hexagonal Pt$_3$In$_2$ [#194], substitutional aluminum impurity at the indium site (Al$_{\mathrm{In}}$) (site 1 of 3), on 1 of 16 sublattice sites by HSE06 hybrid DFT (remark: doubtful) → N(E) within ~0.4 eV of E$_F$ 0.155 states/eV per atom
Sr2Ag [C2/m] by HSE06 hybrid DFT → N(E) within ~0.4 eV of E$_F$ 0.676 states/eV per atom
MgSc3O [Pm-3m], neutral O vacancy, 40-atom cell by DFT-LDA → N(E) within ~0.4 eV of E$_F$ 0.830 states/eV per atom
orthorhombic TiMo$_2$NbSe$_8$ [#25] by optB88-vdW → N(E) within ~0.4 eV of E$_F$ 0.608 states/eV per atom